Simulation summary

Compound & System & expt. & Method & Remark & Result \\
\hline
cubic SrPd2(111) on rhombohedral GaGeTe(0001) & - & - & r²SCAN+rVV10 with HSE06 band edges & this method failed a lab check: a barrier's change between two metals on one substrate & Schottky barrier to the conduction band 0.19 eV; Schottky barrier to the valence band 0.61 eV \\
Ag(111)/rock salt-structured NaCl(001) stack & - & Ag on NaCl: Schottky barrier for electrons 4.3 eV (single crystal, evaporated Ag on cleaved face, from threshold wavelength only, internal photoemission) & r²SCAN+rVV10 with HSE06 band edges & - & Schottky barrier to the conduction band 2.85 eV \\
Pd in place of Mo at the interface of MoSi2(110) on Si(001) & 1.12×10¹⁴ per cm² & - & HSE06 & another sort of site lies lower; a nearly equal site gives another shift; an idealized interface; the same calculation in r2SCAN failed its lab check & n-type SBH 0.87 eV; p-type SBH 0.28 eV \\
monoclinic AlGa3N4(010) [wurtzite (11-20)]/monoclinic InGa3N4(010) [wurtzite (11-20)] & - & - & r²SCAN+rVV10 & - & interfacial work of separation 3.97 J m⁻²; shortest nearest-neighbor distance across the interface 1.93 Å; interfacial dipole shift 0.14 eV \\
monoclinic TaAs2(20-1)/hexagonal La(0001) & - & - & r²SCAN+rVV10 & - & interfacial work of separation 2.77 J m⁻²; shortest nearest-neighbor distance across the interface 2.86 Å; ΔΦ (TaAs2 relative to La) 1.91 eV \\
Mg2Y on Si(111) & - & - & r²SCAN with HSE06 band edges & this method failed its lab check & Schottky barrier to the conduction band 0.25 eV; Schottky barrier to the valence band 0.87 eV \\
cubic NiO(100)/tetragonal Pb2ZrTiO6(110) [perovskite (100)] & - & - & r²SCAN+rVV10 & - & interfacial work of separation 2.30 J m⁻²; shortest nearest-neighbor distance across the interface 2.10 Å; interfacial dipole shift 0.58 eV \\
trigonal Sb2Te(0001)/hexagonal InGaO3(0001) & - & - & r²SCAN+rVV10 & - & shortest nearest-neighbor distance across the interface 2.57 Å; interfacial dipole shift -0.39 eV \\
Fm-3m SrO(100) on Pnma Sb2Se3(100) & - & - & r²SCAN+rVV10 & - & interfacial work of separation 0.40 J m⁻²; shortest nearest-neighbor distance across the interface 2.00 Å; interfacial dipole shift -1.60 eV \\
V3Si contact to InGaAs2(001) & - & - & r2SCAN & - & γ_int 1.06 J m⁻² \\
monolayer GaTe on Sn(100) & - & - & r²SCAN+rVV10 & - & unrelaxed separation energy per unit area 0.320 J m⁻²; sheet-to-surface distance 3.569 Å; contact work function 4.210 eV; change in vacuum level upon adsorption of the 2D material -0.054 eV \\
CuZn(110) on TaSi2(0001) (C40 structure) & - & - & r²SCAN+rVV10 & - & interfacial work of separation 3.38 J m⁻²; min(W_sep, 2γ_metal) 3.23 J m⁻²; contact angle 0 degrees; separation between the metal and substrate slabs 2.12 Å \\
Ni3Si contact to Si(001), with Ge segregated at the interface & - & - & r²SCAN with HSE06 band edges & this method failed its lab check & Schottky barrier to the conduction band 0.58 eV; Schottky barrier to the valence band 0.54 eV \\
ZrVSi contact to 6H-SiC(000-1) & - & - & r2SCAN & - & γ_int 1.78 J m⁻² \\
In in place of Ge or Si at the interface of Ti5Si3(0001) on Si0.5Ge0.5(111) & 1.88×10¹⁴ per cm² & - & r2SCAN & another sort of site lies lower; the contact is strongly strained; an idealized interface; this method failed its lab check & energy difference ΔE for Ge-site substitution in the first Si0.5Ge0.5 atomic layer, measured from the main interface site 0.61 eV; relative energy (Ti site in bulk-like Ti5Si3 vs. main interface site) 0.69 eV; relative energy (Si site in bulk-like Ti5Si3 vs. main interface site) 1.77 eV \\
Hf3Si2 contact to Si(111), with In segregated at the interface & - & - & r2SCAN & - & γ_int 1.05 J m⁻² \\
tetragonal SrO2(001)/rhombohedral CaPdF6(11-20) & - & - & r²SCAN+rVV10 & - & interfacial work of separation 0.58 J m⁻²; shortest nearest-neighbor distance across the interface 2.40 Å; interfacial dipole shift -2.47 eV \\
hexagonal WC(10-10) on cubic CdTe(100) & - & - & r²SCAN+rVV10 with HSE06 band edges & this method failed a lab check: a barrier's change between two metals on one substrate & Schottky barrier to the conduction band 0.35 eV; Schottky barrier to the valence band 0.94 eV \\
a-La0.8Hf0.2O1.37N0.15/Si & - & - & dielectric-dependent PBE0 & a learned potential made the glass; this method failed its lab check & theoretical insulator band gap 4.081 eV \\
BaxPb1−xSnO3 (x = 0.5)/BaTiO3, pseudomorphic on KTaO3(001) & - & - & a dielectric-dependent hybrid+SOC & this method failed a lab check: barrier for electrons & CBO (BaTiO3 − Ba0.5Pb0.5SnO3) 0.004 eV \\
crystalline Ag3Mo/a-HfO2 gate stack & - & - & r²SCAN with HSE06 band edges & a learned potential made the glass; doubtful & Schottky barrier to the valence band 3.799 eV \\
a-Al0.7Zr0.3O1.41N0.16/GaN & - & - & r²SCAN with hybrid band edges & a learned potential made the glass; this method failed a lab check: barrier for electrons & CBO (Al0.7Zr0.3O1.41N0.16 − GaN) 2.114 eV \\
MgS/MgS1−xSex (x = 0.1875), pseudomorphic on GaAs(001) & - & - & HSE06+SOC & - & CBO (MgS0.8125Se0.1875 − MgS) -0.076 eV; VBO (MgS − MgS0.8125Se0.1875) -0.352 eV; theoretical energy gap of MgS 4.534 eV; theoretical energy gap of MgS0.8125Se0.1875 4.106 eV \\
TaN(10-10) [P-6m2] on tetragonal Ga2Te5(121) & - & - & r²SCAN+rVV10 with HSE06 band edges & this method failed a lab check: a barrier's change between two metals on one substrate & Schottky barrier to the conduction band 1.17 eV; Schottky barrier to the valence band 0.33 eV \\
tetragonal WSi2(001)/cubic Mg3P2(110) & - & - & r²SCAN+rVV10 & - & shortest nearest-neighbor distance across the interface 2.27 Å; interfacial dipole shift 0.59 eV \\
P21/m Nb2Se3(10-1) on P-3m1 La2O3(0001) & - & - & r²SCAN+rVV10 with HSE06 band edges & this method failed a lab check: a barrier's change between two metals on one substrate & Schottky barrier to the conduction band 2.63 eV; Schottky barrier to the valence band 2.65 eV \\
GaAs/AlAs0.625P0.0625Sb0.3125, pseudomorphic on GaAs(001) & - & - & HSE06+SOC & - & CBO (AlAs0.625P0.0625Sb0.3125 − GaAs) -0.003 eV; VBO (GaAs − AlAs0.625P0.0625Sb0.3125) 0.047 eV; theoretical energy gap of GaAs 1.304 eV; theoretical energy gap of AlAs0.625P0.0625Sb0.3125 1.348 eV \\
W(110) [Pm-3n] on trigonal SrSb2O6(10-11) & - & - & r²SCAN+rVV10 with HSE06 band edges & this method failed a lab check: a barrier's change between two metals on one substrate & Schottky barrier to the conduction band 1.13 eV; Schottky barrier to the valence band 3.73 eV \\
Hf5Ge3 on InAs(001) & - & - & r2SCAN & - & γ_int -0.13 J m⁻² \\
hexagonal YSi2(10-10)/tetragonal BaSrTi2O6(110) [perovskite (100)] & - & - & r²SCAN+rVV10 & - & shortest nearest-neighbor distance across the interface 1.81 Å; interfacial dipole shift 0.25 eV \\
Mo3Si on GaN(10-10) & - & - & r2SCAN & - & γ_int 1.99 J m⁻² \\
Ni3Ir on amorphous Al2O3 & - & - & r2SCAN & a learned potential made the glass; this method failed a lab check: effective work function on HfO₂ & effective metal work function 4.434 eV \\